Computed values

Formula & Case & Functional & Remark & q(E$_F$ = E$_{VBM}$), Al$_{0.25}$Ga$_{0.75}$N [e] & Equilibrium charge state with E$_F$ at the conduction band edge of Al$_{0.25}$Ga$_{0.75}$N [e] \\
\hline
Ga_Si near the SiO$_2$/Al$_{0.25}$Ga$_{0.75}$N heterointerface on the polar faces & 5.8 Å into amorphous SiO$_2$ from interface 2 (N face, (000$\bar{1}$), of Al$_{0.25}$Ga$_{0.75}$N), site bonded to 4 O & TASK & one site in one model; shallow levels aren't counted & 0.00 & -1 \\
V_N + O near the Al$_2$O$_3$/Al$_{0.25}$Ga$_{0.75}$N(0001) interface & d = 1.5 Å into Al$_{0.25}$Ga$_{0.75}$N, interface 1: Ga-polar Al$_{0.25}$Ga$_{0.75}$N(0001)/Al$_2$O$_3$ & HISS & one site in one model; shallow levels aren't counted & 1 & -1 \\